Compound, Case, Theory, Remark, Result
(111) slab in vacuum with 5 cation layers cut from bulk rhombohedral HfO2 (space group R3), "indexed on a 5.1 × 5.1 × 5.1 Å cell, with 2 × (O replaced by 2 F) on each face per 44 Å² cell, faces named by its polarization as cut", r²SCAN+rVV10, "not checked against measurements; the film left that phase as it relaxed, and what it became depends on the search", mean cation Bader charge in cation layer 1 (counted from the polarization's positive face) 2.68 e; mean cation Bader charge in cation layer 2 (counted from the polarization's positive face) 2.66 e; mean cation Bader charge in cation layer 3 (counted from the polarization's positive face) 2.66 e; mean cation Bader charge in cation layer 4 (counted from the polarization's positive face) 2.66 e; mean cation Bader charge in cation layer 5 (counted from the polarization's positive face) 2.68 e
single niobium solute atom on a substitutional site 2.1 Å below the (111) surface of copper, -, rev-vdW-DF2, -, height of Nb above the clean surface's top atoms -1.92 Å; displacement of Nb from the lattice site 0.13 Å; distance from Nb to the nearest Cu 2.58 Å; Bader charge of Nb 0.98 e; largest displacement of a host atom 0.18 Å
single cobalt adatom on Ru(0001) whose surface layer is a quarter Zn, -, RPBE, not checked against measurements; the added element's arrangement is assumed, hopping diffusion barrier in the easiest direction 0.813 eV
aqueous oxidation of the Si-H bond of SiH(SiH3)2-H (a cluster model of silicon) by H2O2 with HF, "concerted oxidation pathway, 3 extra explicit waters, 1 mol L⁻¹ pre-associated etchant", LC-ωPBE-D3(BJ)/SMD//B3LYP-D4, this method missed its lab check, "Gibbs energy of the transition state relative to the separated reactants (Si-O forms, H-O forms, Si-H breaks, O-O breaks and 4 H transfers, 25 °C) 164.9 kJ/mol"